DFT-HSE06 gives the (101) surface of Mg5IrPd4 (space group P4/mmm) (9.3 Å film) a work function of 3.8 eV.
DFT-PBEsol predicts that a slab model of the (100) surface of CuAuYSi2 (~10 Å thick, outermost Au replaced by Cd) has a work function of 4.4 eV.
DFT-PBEsol predicts that a (11-20)-oriented surface of GaMg (space group P-6m2) (7.9 Å slab) has a work function of 3.3 eV.
DFT-r2SCAN gives a (110)-oriented surface of ZrHf3C4 (space group P4/mmm) (4.6 Å slab) a work function of 3.0 eV.